Calculated properties

Crystal	System	Method	F-centred 2p character of the orbital holding the additional electron in the fragmented anion [%]	Xe-centred 5p character of the orbital holding the additional electron in the fragmented anion [%]	RMS orbital radius r_rms of the additional electron in the fragmented negative ion [angstrom]
gaseous XeF	name: xenon monofluoride	ωB97M-V//ωB97X-D3(BJ)	92	6	1.2